Simulation summary

wurtzite ZnS (space group P63mc) by PBEsol, with HSE06's band energies => product of the electron mobility and the 3/2 power of the relative DOS effective mass 39 cm²/(V s), electron mobility along [001] (tetragonal) or [0001] (trigonal or hexagonal) 460 cm²/(V s)
BaZnO2 (space group P3121) by PBEsol, with HSE06's band energies => product of the electron mobility and the 3/2 power of the relative DOS effective mass 16 cm²/(V s), mobility of electrons parallel to the crystallographic c axis 72 cm²/(V s)
InGeSe3 (space group P-31m) by PBEsol, with HSE06's band energies => product of the electron mobility and the 3/2 power of the relative DOS effective mass 28 cm²/(V s), electron mobility along [001] (tetragonal) or [0001] (trigonal or hexagonal) 360 cm²/(V s)
ZnAl2GeN4 (space group I-42m) by PBEsol, with HSE06's band energies => product of the electron mobility and the 3/2 power of the relative DOS effective mass 140 cm²/(V s), electron mobility along [001] (tetragonal) or [0001] (trigonal or hexagonal) 790 cm²/(V s)
MgZnS2 (space group P-4m2) by PBEsol, with HSE06's band energies => product of the electron mobility and the 3/2 power of the relative DOS effective mass 34 cm²/(V s), mobility of electrons parallel to the crystallographic c axis 300 cm²/(V s)
Ba3ZnO4 (space group R-3c) by PBEsol, with HSE06's band energies => product of the electron mobility and the 3/2 power of the relative DOS effective mass 27 cm²/(V s), electron mobility along [001] (tetragonal) or [0001] (trigonal or hexagonal) 8 cm²/(V s)